First-principles data

At the binary-encounter-Bethe (BEB) theory on Hartree-Fock orbitals with an ωB97M-V threshold level, gaseous Pt(OH)(Me-amd) (name: (N,N'-dimethylacetamidinato)(hydroxo)platinum) (remark: not checked against measurements) shows a total electron-impact ionization cross section at 50 eV of 19.8 Å², a total electron-impact ionization cross section at 70 eV of 21.3 Å², a total electron-impact ionization cross section at 100 eV of 21.2 Å², a total electron-impact ionization cross section at 200 eV of 17.3 Å², a total electron-impact ionization cross section at 500 eV of 10.4 Å² and a total electron-impact ionization cross section at 1000 eV of 6.40 Å². At the binary-encounter-Bethe (BEB) theory on G0W0 levels//ωB97X-D3(BJ) level, gaseous V(OH)2 (name: dihydroxovanadium) (remark: not checked against measurements) shows a total electron-impact ionization cross section at 50 eV of 7.79 Å², a total electron-impact ionization cross section at 70 eV of 8.49 Å², a total electron-impact ionization cross section at 100 eV of 8.60 Å², a total electron-impact ionization cross section at 200 eV of 7.34 Å², a total electron-impact ionization cross section at 500 eV of 4.61 Å² and a total electron-impact ionization cross section at 1000 eV of 2.87 Å². According to binary-encounter-Bethe (BEB) theory on G0W0 levels//ωB97X-D3(BJ), gaseous YBr2 (name: yttrium dibromide) (remark: not checked against measurements) has a total electron-impact ionization cross section at 50 eV of 14.1 Å², a total electron-impact ionization cross section at 70 eV of 14.0 Å², a total electron-impact ionization cross section at 100 eV of 12.9 Å², a total electron-impact ionization cross section at 200 eV of 9.53 Å², a total electron-impact ionization cross section at 500 eV of 5.30 Å² and a total electron-impact ionization cross section at 1000 eV of 3.14 Å². At the binary-encounter-Bethe (BEB) theory on G0W0 levels//ωB97X-D3(BJ) level, gaseous Nb(NtBu)(NEt2)2 (name: (tert-butylimido)bis(diethylamido)niobium) (remark: not checked against measurements) shows a total electron-impact ionization cross section at 50 eV of 47.8 Å², a total electron-impact ionization cross section at 70 eV of 50.1 Å², a total electron-impact ionization cross section at 100 eV of 48.4 Å², a total electron-impact ionization cross section at 200 eV of 38.0 Å², a total electron-impact ionization cross section at 500 eV of 22.1 Å² and a total electron-impact ionization cross section at 1000 eV of 13.3 Å². At the binary-encounter-Bethe (BEB) theory on G0W0 levels//ωB97X-D3(BJ) level, gaseous Co(CO)2(NO)(py) (name: dicarbonyl(nitrosyl)(pyridine)cobalt) (remark: not checked against measurements; spin-contaminated) shows a total electron-impact ionization cross section at 50 eV of 23.8 Å², a total electron-impact ionization cross section at 70 eV of 26.1 Å², a total electron-impact ionization cross section at 100 eV of 26.5 Å², a total electron-impact ionization cross section at 200 eV of 22.6 Å², a total electron-impact ionization cross section at 500 eV of 14.2 Å² and a total electron-impact ionization cross section at 1000 eV of 8.86 Å². At the binary-encounter-Bethe (BEB) theory on G0W0 levels//ωB97X-D3(BJ) level, gaseous AlH(NMe3) (name: hydrido(trimethylamine)aluminium) (remark: not checked against measurements) shows a total electron-impact ionization cross section at 50 eV of 15.9 Å², a total electron-impact ionization cross section at 70 eV of 16.1 Å², a total electron-impact ionization cross section at 100 eV of 15.2 Å², a total electron-impact ionization cross section at 200 eV of 11.5 Å², a total electron-impact ionization cross section at 500 eV of 6.55 Å² and a total electron-impact ionization cross section at 1000 eV of 3.93 Å². According to binary-encounter-Bethe (BEB) theory on G0W0 levels//ωB97X-D3(BJ), gaseous Si(OMe) (name: methoxosilicon) (remark: not checked against measurements) has a total electron-impact ionization cross section at 50 eV of 8.25 Å², a total electron-impact ionization cross section at 70 eV of 8.51 Å², a total electron-impact ionization cross section at 100 eV of 8.13 Å², a total electron-impact ionization cross section at 200 eV of 6.32 Å², a total electron-impact ionization cross section at 500 eV of 3.67 Å² and a total electron-impact ionization cross section at 1000 eV of 2.21 Å². At the binary-encounter-Bethe (BEB) theory on Hartree-Fock orbitals with an ωB97M-V threshold level, gaseous TeMe(OtBu) (name: (tert-butoxo)(methyl)tellurium) (remark: not checked against measurements) shows a total electron-impact ionization cross section at 50 eV of 18.7 Å², a total electron-impact ionization cross section at 70 eV of 19.7 Å², a total electron-impact ionization cross section at 100 eV of 19.0 Å², a total electron-impact ionization cross section at 200 eV of 14.9 Å², a total electron-impact ionization cross section at 500 eV of 8.69 Å² and a total electron-impact ionization cross section at 1000 eV of 5.25 Å².